First-principles data

Formula  Space group  Case  Method  Electron affinity [eV]
Ca4PAsI2(010) surface  No. 12  6.5 Å thin film  HSE06@PBE  2.53